* gas-phase ligand exchange ScCl3 + Si(CH3)3(N(CH3)2) → Sc(N(CH3)2)Cl2 + SiCl(CH3)3: transition-state theory with Eckart tunneling on ωB97M-V//ωB97X-D3(BJ) (remark: not checked against measurements; overstated, as the saddle lies below the reactants; the pair may be trapped as a complex) log10 of the rate constant in cm³ molecule⁻¹ s⁻¹ (100 °C, high-pressure limit) -17.7, log10 of the rate constant in cm³ molecule⁻¹ s⁻¹ (200 °C, high-pressure limit) -17.4, log10 of the rate constant in cm³ molecule⁻¹ s⁻¹ (300 °C, high-pressure limit) -17.2, log10 of the rate constant in cm³ molecule⁻¹ s⁻¹ (400 °C, high-pressure limit) -17.0